Calculated properties

[r2SCAN meta-GGA] Cr2Al (103) (space group I4/mmm): vacuum work function = 4.8 eV
[r2SCAN meta-GGA] KZr3O2N2 (0001) (space group R-3m): vacuum work function = 2.8 eV
[r2SCAN meta-GGA] Ti3GaN (110) (space group Pm-3m): vacuum work function = 2.9 eV
[r2SCAN meta-GGA] FeCo4Al (11-2) (space group C2/m): vacuum work function = 4.8 eV
[r2SCAN meta-GGA] PtZn3 (101) (space group I4/mmm): vacuum work function = 4.2 eV
[r2SCAN+rVV10] La2Sb (102) (space group I4/mmm): vacuum work function = 2.9 eV
[r2SCAN+rVV10] Ba2RhH2 (001) (space group I4/mmm): vacuum work function = 2.7 eV
[r2SCAN meta-GGA] Hf3BN (111) (space group Pnma): vacuum work function = 3.5 eV
[DFT-LDA] O3-NaTiO2 (space group R-3m), (0001) surface: vacuum work function = 3.0 eV
[r2SCAN+rVV10] Zr2S (010) (space group Pnnm): vacuum work function = 3.6 eV
[r2SCAN meta-GGA] NbWB (131) (space group Fmmm): vacuum work function = 4.5 eV
[r2SCAN meta-GGA] Ti2MnFe (331) (space group Fm-3m): vacuum work function = 4.0 eV
[r2SCAN+rVV10] Sr2Pt (211) (space group Fm-3m): vacuum work function = 2.8 eV
[r2SCAN meta-GGA] HfAlSi (131) (space group Cmcm): vacuum work function = 4.0 eV
[r2SCAN meta-GGA] AcRhSi3 (10-6) (space group C2/m): vacuum work function = 3.7 eV
[r2SCAN meta-GGA] Ru2Nb3O10 (space group Pna21), (120) surface: vacuum work function = 4.5 eV
[DFT (PBEsol)] corundum-type Ti2O3 (space group R-3c), (01-12) surface: vacuum work function = 3.1 eV [measured: Ti2O3 (R-3c): work function = 3.9 eV (single crystal, (10-12) face, UHV cleaved)]
[r2SCAN meta-GGA] CaPd9Hg2 (116) (space group I4/mmm): vacuum work function = 4.5 eV
[r2SCAN meta-GGA] NiPtP6 (010) (space group C2/m): vacuum work function = 5.3 eV
[r2SCAN meta-GGA] Er4WN4 (112) (space group P4/nmm): vacuum work function = 2.7 eV
[DFT (PBEsol)] Mo3Sb (211) (space group Pm-3n): vacuum work function = 4.2 eV
[r2SCAN meta-GGA] Mg3Co2 (space group P4132), (100) surface: vacuum work function = 3.6 eV
[r2SCAN meta-GGA] Ti3W2Si3O (10-12) (space group P63/mcm): vacuum work function = 4.5 eV
[r2SCAN meta-GGA] Sr3Cu2Ge3 (space group Cmcm), (130) surface: vacuum work function = 3.2 eV
[r2SCAN meta-GGA] ReZn5Al (space group Immm), (011) surface: vacuum work function = 4.0 eV
[r2SCAN meta-GGA] ordered HfRu2Sn0.5Ge0.5 (112) (space group P4/mmm): vacuum work function = 4.2 eV
[r2SCAN meta-GGA] YNiP2 (112) (space group I-4m2), spin-restricted: vacuum work function = 4.0 eV
[r2SCAN meta-GGA] AuReN2 (11-22) (space group P-6m2): vacuum work function = 5.0 eV
[r2SCAN meta-GGA] HfMoC2 (space group P63/mmc), (10-12) surface: vacuum work function = 4.6 eV
[r2SCAN meta-GGA] ordered ReGa0.5Al0.5Si (110) (space group P4mm): vacuum work function = 4.4 eV
[r2SCAN meta-GGA] 1H-CaAlSi (space group P-6m2), (11-22) surface: vacuum work function = 3.9 eV
[r2SCAN meta-GGA] Sc9Zr10N20 (0001) (space group R-3m): vacuum work function = 6.7 eV